Computed values

Within DFT-PBEsol, TiAl$_2$ (space group P6$_3$/mmc) is found to have a formation energy from the elements of -0.34 eV atom⁻¹.

Within PET-OMAD-S (machine-learned potential), Mg$_6$Ga$_2$N (space group Fm$\bar{3}$m) is found to have an incompressibility of 55 GPa.

Within DFT (r2SCAN), a (110) slab of Pd$_3$AuZn$_4$ (space group P4/mmm) (8.2-Å-thick slab) is found to have a surface energy γ of 1.35 J/m^2.

A (010) slab of KTlCdSnTe$_4$ (space group I222) (8.4-Å-thick slab) was studied in hybrid DFT (HSE06), where its surface energy γ equals 0.12 J/m^2.